When Zr3In intermetallic (Pmmm) is calculated with r2SCAN meta-GGA, the D(E) averaged from about 0.2 eV below to about 0.2 eV above EF is 1.166 states/eV per atom, the intraband plasma frequency ωp (isotropic average) is 4.023 eV and the ρ0λ averaged over transport directions is 11.51 10⁻¹⁶ Ω m².
We ran DFT-LDA on ordered Ge0.5Si2.5C (Amm2) (1.5 GPa) and found that its D(E) averaged from about 0.2 eV below to about 0.2 eV above EF is 0.146 states/eV per atom.